DFT results

compound; symmetry; system; method; lattice constant a [Å]; lattice constant b [Å]; lattice constant c [Å]; density [g/cm³]; mean distance to the nearest neighbour [Å]; mean distance from the Ni site to its 10 nearest neighbours [Å]
Al7 Co1 Ni4; P2/m; pressure: 4 GPa; GGA-PBE; 4.800; 4.118; 8.973; 4.674; 2.344; 2.495